crystal; symmetry; system; functional; remark; result
Ti₈C₃N₂; C2/m, monoclinic; -; r²SCAN+rVV10; -; density of states within about 0.4 eV of the Fermi energy 0.460 states/eV per atom
Sb₂CrS₆; C2/m, monoclinic; two-dimensional structure, 2 layers; r²SCAN+rVV10; -; magnetic moment 0.3 μB per atom
Cd5Pb3Sn2Se4Te6; C2; -; r2SCAN; -; cell volume per atom 29 Å³ per atom
TiV₂Ru; F4̄3m, cubic; -; PET-OMAD-S (machine-learned potential); -; formation energy from the elements -0.3 eV per atom
PdSn; P6₃/mmc, hexagonal; (101̄0) facet, 3.5 Å film; HISS; doubtful; WF 4.5 eV
Li2Ag2TiS4; I-42m; V substituting for Ti, 1 in 4; r2SCAN; -; "total spin moment per cell 1 μ_B; maximum local spin moment 0.971 μ_B"
rhombohedral barium bismuthate; R3̄, rhombohedral; -; r2SCAN; -; "calculated width of the largest electronic gap close to EF 0.372 eV; calculated energy gap between occupied and unoccupied states 0.372 eV"
MnPdO₄; C2/m, monoclinic; two-dimensional structure, 2 layers; HSE06; not the ground state; calculated electronic band gap 2.9 eV